When TeAsCl in Cmc2_1 is calculated with r²SCAN+D3(BJ), the harmonic average of the effective mass of holes over crystal directions is 0.769 m₀.
When Cd3MgS4 in Cm is calculated with GGA-PBEsol, the harmonic average of the effective mass of holes over crystal directions is 0.377 m₀.
We ran rMS-RPBEl on CdZn3Se2Te2 in P3m1 (remark: doubtful: the gap is so narrow that the bands may be inverted) and found that its harmonic average of the effective mass of holes over crystal directions is 0.217 m₀.
When K3Ag3Sb2 in R-3m is calculated with GGA-PBEsol, the harmonic average of the effective mass of holes over crystal directions is 0.520 m₀, the Voigt–Reuss–Hill shear modulus is 11.11 GPa, the polycrystalline Young's modulus (Hill) is 28.57 GPa, the elastic stiffness coefficient c11 is 40.05 GPa, the elastic stiffness coefficient c12 is 12.95 GPa and the elastic stiffness coefficient c13 is 13.28 GPa.
We ran GGA-PBEsol on ordered In0.125Ga0.375Al0.5Sb0.125As0.875 in P1 and found that its harmonic average of the effective mass of holes over crystal directions is 0.117 m₀ and its ΔH_mix relative to InGa3Al4As8 (C2) and InGa3Al4Sb8 (C2) is 15.23 meV atom⁻¹.
We ran WC on Lu2NbVO8 in I-4m2 and found that its harmonic average of the effective mass of holes over crystal directions is 5.451 m₀.
When Mg3La3Cu3As2P4 in Cm is calculated with AM05, the harmonic average of the effective mass of holes over crystal directions is 0.360 m₀.
When LiGaS2 in I-42d is calculated with WC, the harmonic average of the effective mass of holes over crystal directions is 0.585 m₀, the Voigt–Reuss–Hill shear modulus is 20.53 GPa, the polycrystalline Young's modulus (Hill) is 53.46 GPa, the elastic stiffness coefficient c11 is 63.22 GPa, the elastic stiffness coefficient c12 is 29.10 GPa and the elastic stiffness coefficient c13 is 39.98 GPa.
When ordered Li2SiSe0.5S2.5 in Cm is calculated with GGA-PBEsol, the harmonic average of the effective mass of holes over crystal directions is 1.470 m₀, the Voigt–Reuss–Hill shear modulus is 15.85 GPa, the polycrystalline Young's modulus (Hill) is 41.66 GPa, the Γ-point frequency of the computational cell's topmost phonon branch is 580.7 1/cm, the ΔH_mix relative to Li2SiS3 (Cmc21) and Li2SiSe3 (Cmc21) is 1.089 meV atom⁻¹ and the Poisson's ratio (Voigt–Reuss–Hill average) is 0.314.
When CsKLiSb in P2_1/m is calculated with PBEsol+D3, the harmonic average of the effective mass of holes over crystal directions is 1.688 m₀.
When Fr2NaAlCl6 in Fm-3m is calculated with r²SCAN+rVV10 (remark: doubtful), the harmonic average of the effective mass of holes over crystal directions is 2.091 m₀.
We ran GGA-PBEsol on K2ThAu2Te4 in C2/m and found that its harmonic average of the effective mass of holes over crystal directions is 0.403 m₀, its Voigt–Reuss–Hill shear modulus is 10.20 GPa, its polycrystalline Young's modulus (Hill) is 26.05 GPa, its Poisson's ratio (Voigt–Reuss–Hill average) is 0.277 and its longitudinal sound velocity vl (polycrystalline) is 2.187 km s⁻¹.
When Sr2CaAsPO8 in R3m is calculated with LDA, the harmonic average of the effective mass of holes over crystal directions is 2.215 m₀.
When a 2D form of MnC2O6 in R-3 (1L) is calculated with PBEsol+SOC, the harmonic average of the effective mass of holes over crystal directions is 1.370 m₀, the maximum atom-resolved spin moment is 2.757 μB and the magnitude of the largest atomic orbital magnetic moment is 0.019 μB.
We ran MS1 on NaCd2InS4 in I-42m and found that its harmonic average of the effective mass of holes over crystal directions is 0.549 m₀.
We ran SCAN on K2CdGeSeS3 in Cm (remark: doubtful) and found that its harmonic average of the effective mass of holes over crystal directions is 0.893 m₀.
We ran GLLB-SC on Ga3PAsSb in Cmc2_1 and found that its harmonic average of the effective mass of holes over crystal directions is 0.131 m₀.
We ran TASK on Fr5HF4 in I4/m (remark: doubtful) and found that its harmonic average of the effective mass of holes over crystal directions is 1.821 m₀.
We ran MGGAC on ZrS2Br2 in P-1 and found that its harmonic average of the effective mass of holes over crystal directions is 1.813 m₀.
We ran GGA-PBEsol on ordered FrBr0.4I0.6 in C2/m (remark: doubtful) and found that its harmonic average of the effective mass of holes over crystal directions is 1.633 m₀.
We ran v2-sregTM on HfS2Cl2 in C2/m (remark: doubtful) and found that its harmonic average of the effective mass of holes over crystal directions is 2.272 m₀.
When Nb4Co3IrPb4 in P-43m is calculated with r²SCAN (remark: doubtful), the harmonic average of the effective mass of holes over crystal directions is 1.293 m₀.
We ran GGA-PBEsol on RbNaZnS2 in C2/c and found that its harmonic average of the effective mass of holes over crystal directions is 0.880 m₀.
We ran AM05 on MgHfO3 in R-3 (remark: doubtful) and found that its harmonic average of the effective mass of holes over crystal directions is 2.116 m₀.
When CuAgB2S4 in I-4 is calculated with GGA-PBEsol, the harmonic average of the effective mass of holes over crystal directions is 0.743 m₀, the Voigt–Reuss–Hill shear modulus is 46.42 GPa, the polycrystalline Young's modulus (Hill) is 122.8 GPa, the Γ-point frequency of the computational cell's topmost phonon branch is 648.9 1/cm, the ΔH_mix relative to CuBS2 (I-42d) and AgBS2 (I-42d) is 27.46 meV atom⁻¹ and the Poisson's ratio (Voigt–Reuss–Hill average) is 0.323.
We ran LDA on Cs2HfBrCl4I in I4mm and found that its harmonic average of the effective mass of holes over crystal directions is 1.009 m₀.
When Y3BiO4Se2 in Amm2 is calculated with HSE03+SOC, the harmonic average of the effective mass of holes over crystal directions is 0.640 m₀ and the ΔH_mix relative to Bi2O2Se (I4/mmm) and Y2O2Se (I4/mmm) is 2.887 meV atom⁻¹.
When ordered In0.2Al0.8As0.8Sb0.2 in R3m is calculated with GGA-PBEsol, the harmonic average of the effective mass of holes over crystal directions is 0.219 m₀, the Voigt–Reuss–Hill shear modulus is 33.81 GPa, the polycrystalline Young's modulus (Hill) is 86.19 GPa, the elastic stiffness coefficient c11 is 114.6 GPa and the elastic stiffness coefficient c12 is 40.62 GPa.
We ran GGA-PBEsol on ordered Ga0.2Al0.8As0.2Sb0.8 in Imm2 and found that its harmonic average of the effective mass of holes over crystal directions is 0.150 m₀, its Voigt–Reuss–Hill shear modulus is 30.77 GPa, its polycrystalline Young's modulus (Hill) is 77.96 GPa, its Poisson's ratio (Voigt–Reuss–Hill average) is 0.267 and its empirical Vickers hardness estimate is 4.646 GPa.
We ran r²SCAN on CuI2Cl in P2_1/m and found that its harmonic average of the effective mass of holes over crystal directions is 1.625 m₀, its Voigt–Reuss–Hill shear modulus is 10.16 GPa, its polycrystalline Young's modulus (Hill) is 26.14 GPa, its Poisson's ratio (Voigt–Reuss–Hill average) is 0.286, its longitudinal sound velocity vl (polycrystalline) is 2.664 km s⁻¹ and its transverse acoustic velocity vT in polycrystalline form is 1.458 km s⁻¹.
We ran r²SCAN+D3(BJ) on CuSO4 in P2_1/m (remark: not the ground state; doubtful) and found that its harmonic average of the effective mass of holes over crystal directions is 2.917 m₀.
When CsRbTe3 in Cmc2_1 is calculated with LDA, the harmonic average of the effective mass of holes over crystal directions is 1.139 m₀.